Calculations on NbMnNi (space group Amm2) with DFT-r2SCAN yield a shortest Mn–Mn distance of 2.39 Å, a shortest Ni–Ni distance of 2.40 Å, a shortest Mn–Ni bond length of 2.41 Å and a shortest Nb–Ni bond length of 2.77 Å.
Calculations on Pd4PtAg3 (space group C2/m) with DFT-r2SCAN yield a shortest Pd–Pt bond length of 2.76 Å, a shortest Pd–Ag bond length of 2.80 Å, a shortest Pd–Pd distance of 2.80 Å and a shortest Pt–Ag bond length of 2.81 Å.
With r²SCAN+rVV10, we obtain for ZnRe2O8 (zinc perrhenate) (space group P-3m1) a shortest Re–O bond length of 1.71 Å and a shortest Zn–O bond length of 2.04 Å.
Calculations on NiSeO4 (nickel(II) selenate) (space group C2/c) with r²SCAN+U yield a shortest Se–O bond length of 1.65 Å and a shortest Ni–O bond length of 1.99 Å.
With r²SCAN+rVV10, we obtain for LiBaNdS3 (space group Pnma) a shortest Li–S bond length of 2.39 Å, a shortest Nd–S bond length of 2.82 Å and a shortest Ba–S bond length of 3.18 Å.
With DFT-r2SCAN, we obtain for Ra2InTaO6 (space group Fm-3m) a shortest Ta–O bond length of 2.00 Å, a shortest In–O bond length of 2.20 Å and a shortest Ra–O bond length of 2.97 Å.
With DFT-r2SCAN, we obtain for MgCuIn4 (space group I4/mcm) a shortest Mg–Cu bond length of 2.82 Å and a shortest Cu–In bond length of 2.87 Å.
Calculations on Na2CuMgF6 (space group P2_1/c) with DFT-r2SCAN yield a shortest Cu–F bond length of 1.89 Å, a shortest Mg–F bond length of 1.96 Å and a shortest Na–F bond length of 2.27 Å.
With DFT-r2SCAN, we obtain for Pt2MnGa (space group P4/mmm) a shortest Pt–Ga bond length of 2.71 Å and a shortest Pt–Mn bond length of 2.71 Å.
With r²SCAN+rVV10, we obtain for RbTl2In3Cl6 (space group C2/m) a shortest In–Cl bond length of 3.14 Å, a shortest Tl–Cl bond length of 3.16 Å and a shortest Rb–Cl bond length of 3.21 Å.
With DFT-r2SCAN, we obtain for La3Ni7Rh2 (space group R-3m) a shortest Ni–Ni distance of 2.51 Å, a shortest Ni–Rh bond length of 2.53 Å, a shortest La–Ni bond length of 2.89 Å and a shortest La–Rh bond length of 2.92 Å.
With DFT-r2SCAN, we obtain for SrN (strontium mononitride) (space group C2/m) a shortest N–N distance of 1.24 Å and a shortest Sr–N bond length of 2.54 Å.
With r²SCAN+rVV10, we obtain for Rb3At2Br (space group Immm) a shortest Rb–Br bond length of 3.46 Å and a shortest Rb–At bond length of 3.66 Å.
Calculations on Ti3Co2Ga (space group P4/mmm) with DFT-r2SCAN yield a shortest Ti–Co bond length of 2.59 Å and a shortest Ti–Ga bond length of 2.72 Å.
Calculations on CaBe2Ge2 (space group P4/nmm) with DFT-r2SCAN yield a shortest Be–Ge bond length of 2.29 Å and a shortest Ca–Ge bond length of 3.05 Å.
Calculations on YCoB4 (space group Pbam) with DFT-r2SCAN yield a shortest B–B distance of 1.69 Å, a shortest Co–B bond length of 2.20 Å and a shortest Y–B bond length of 2.58 Å.